Computed values

niobium disulphide [P6$_3$/mmc, no. 194] | r²SCAN+D3(BJ) | density of states within about 0.4 eV of the Fermi level: 0.575 states/eV per atom
Ge5Si3C6 [Cm], -1% biaxial strain in the (001) plane | DFT-PBEsol | density of states within about 0.4 eV of the Fermi level: 0.110 states/eV per atom | energy relative to the unstrained cell: 2.677 meV/atom | mean in-plane stress, positive in tension: -2.993 GPa
Sc$_5$Ge$_3$ [P6$_3$/mcm, no. 193], ε_[1-100] = +1.6%, uniaxial | r²SCAN+rVV10 | density of states within about 0.4 eV of the Fermi level: 0.583 states/eV per atom | energy relative to the unstrained cell: 3.027 meV/atom | uniaxial stress, positive in tension: 3.030 GPa
MoFe$_3$B$_4$ [Cc, no. 9] | optPBE-vdW | density of states within about 0.4 eV of the Fermi level: 0.771 states/eV per atom | spin polarisation near the Fermi level: -36.94 % | largest spin moment on one atom: 1.705 μB
Sn$_5$HgSe$_6$ [C2/m, no. 12] | DFT-PBEsol | density of states within about 0.4 eV of the Fermi level: 0.278 states/eV per atom
Ag$_8$CuSn$_3$ [P3m1, no. 156], at 0.5 GPa | rVV10 (remark: doubtful) | density of states within about 0.4 eV of the Fermi level: 0.370 states/eV per atom
Pt$_2$PdNi$_4$ [R3m, no. 160], non-spin-polarized | hybrid DFT (HSE06) | density of states within about 0.4 eV of the Fermi level: 0.926 states/eV per atom
Pd$_6$AuCu$_2$Sn$_3$ [Pmmm, no. 47], -1.5% biaxial strain parallel to (010) | DFT (r2SCAN) | density of states within about 0.4 eV of the Fermi level: 0.434 states/eV per atom | energy relative to the unstrained cell: 3.298 meV/atom | mean in-plane stress, positive in tension: -2.350 GPa
Sn2V2SSe7 [P3m1] | r²SCAN+D3(BJ) | density of states within about 0.4 eV of the Fermi level: 0.391 states/eV per atom | spin polarisation near the Fermi level: 30.19 % | largest spin moment on one atom: 1.553 μB
Ta$_6$NbWC$_4$N$_4$ [Fmm2, no. 42], ε_[010] = +2%, uniaxial | DFT-PBEsol | density of states within about 0.4 eV of the Fermi level: 0.439 states/eV per atom | energy relative to the unstrained cell: 6.363 meV/atom | uniaxial stress, positive in tension: 9.507 GPa
CeIr$_3$ [R-3m, no. 166], +1.6% strain along the [11-20] axis, no transverse cell relaxation | BEEF-vdW | density of states within about 0.4 eV of the Fermi level: 2.001 states/eV per atom | energy relative to the unstrained cell: 4.215 meV/atom | uniaxial stress, positive in tension: 4.689 GPa
PbSnO3 [Fd-3m], at 2 GPa | DFT (r2SCAN) | density of states within about 0.4 eV of the Fermi level: 0.603 states/eV per atom
Ca$_2$Sc$_3$Se$_6$ [C2/m, no. 12] | HISS | density of states within about 0.4 eV of the Fermi level: 0.271 states/eV per atom
NbPdSi [Pnma], -1% biaxial strain in the (001) plane | DFT (r2SCAN) | density of states within about 0.4 eV of the Fermi level: 0.528 states/eV per atom | energy relative to the unstrained cell: 3.102 meV/atom | mean in-plane stress, positive in tension: -3.339 GPa
Zr8C4O [P-4m2] | WC | density of states within about 0.4 eV of the Fermi level: 0.539 states/eV per atom
La$_4$Cd$_4$SiGe$_3$ [C2, no. 5] | HSE12 | density of states within about 0.4 eV of the Fermi level: 0.345 states/eV per atom
Al2TaC2 [Imm2] | DFT (r2SCAN) | density of states within about 0.4 eV of the Fermi level: 0.344 states/eV per atom | energy relative to the C2/c order: 16.06 meV/atom
MnTaMoIr [P4/nmm, no. 129] | rVV10 | density of states within about 0.4 eV of the Fermi level: 0.851 states/eV per atom | spin polarisation near the Fermi level: 48.14 % | largest spin moment on one atom: 2.914 μB | magnetocrystalline anisotropy (positive for an easy axis): 0.233 meV/atom | magnetocrystalline anisotropy per volume (positive for an easy axis): 2.397 MJ/m³ | orbital moment of the most magnetic element: 0.081 μB
Mn$_6$Al$_5$Ge [Cmmm, no. 65] | DFT (r2SCAN) | density of states within about 0.4 eV of the Fermi level: 0.674 states/eV per atom | spin polarisation near the Fermi level: -24.97 % | largest spin moment on one atom: 2.849 μB
Ta$_3$Cr$_3$C$_2$N$_4$ [P3m1, no. 156] | TPSS | density of states within about 0.4 eV of the Fermi level: 0.451 states/eV per atom | spin polarisation near the Fermi level: 29.61 % | largest spin moment on one atom: 2.759 μB
Fe$_2$InSi [P4/mmm, no. 123], non-spin-polarized | DFT (LDA) | density of states within about 0.4 eV of the Fermi level: 1.190 states/eV per atom
Cu$_4$Se$_3$ [I4$_1$/amd, no. 141] | WC (remark: doubtful: the average over energy may be far from the value at the Fermi level itself, and can even change the other way) | density of states within about 0.4 eV of the Fermi level: 0.390 states/eV per atom
GaB$_2$As$_3$ [P6$_3$mc, no. 186], -1% biaxial strain parallel to (0001) | TM | density of states within about 0.4 eV of the Fermi level: 0.095 states/eV per atom
Mn$_2$FePtNi$_4$Pd$_4$ [P1, no. 1] | DFT-PBEsol | density of states within about 0.4 eV of the Fermi level: 0.836 states/eV per atom | spin polarisation near the Fermi level: -13.65 % | largest spin moment on one atom: 3.628 μB